{"compound": "FeNiTe2", "space_group": "No. 164", "system": "-1.5% biaxial strain in the (10-10) plane", "method": "PBE", "density of states within about 0.2 eV of the Fermi energy [states/eV per atom]": 0.916, "Fermi velocity averaged over the Fermi surface [10⁵ m/s]": 3.124}
{"compound": "Si7Sn", "space_group": "No. 11", "system": "-0.8% uniaxial strain along [001]", "method": "GFN1-xTB (tight binding)", "density of states within about 0.4 eV of the Fermi energy [states/eV per atom]": 0.125, "elastic strain energy [meV/atom]": 0.488, "uniaxial stress (tension positive) [GPa]": -0.956}
{"compound": "B4InSb5", "space_group": "No. 160", "method": "LAK", "remark": "doubtful", "density of states within about 0.2 eV of the Fermi energy [states/eV per atom]": 0.226}
{"compound": "Ge3N2P2", "space_group": "No. 6", "method": "PBE", "density of states within about 0.4 eV of the Fermi energy [states/eV per atom]": 0.124}
{"compound": "WP", "space_group": "P-6m2", "system": "+1.5% biaxial strain in the (0001) plane", "method": "PBEsol", "remark": "without LO-TO splitting", "highest-frequency Γ mode without LO–TO splitting [cm⁻¹]": 398}
{"compound": "Fe2O3", "space_group": "No. 167", "method": "LAK", "net magnetization [μB per atom]": 0.98, "experimental value": "Fe2O3 (γ, defect spinel, Fd-3m): saturation moment per atom = 0.472 μB (4.2 K)"}
{"compound": "BrCl3In4", "space_group": "No. 123", "method": "PBEsol", "remark": "doubtful", "hole eff. mass (directional harmonic avg.) [m_0]": 0.180}
{"compound": "tetragonal As2BaFe2", "space_group": "No. 139", "method": "r2SCAN", "density of states within about 0.2 eV of the Fermi energy [states/eV per atom]": 0.484, "highest spin moment of any atom [μ_B]": 2.425, "experimental value": "ordered moment = 0.87 μB (for Fe)"}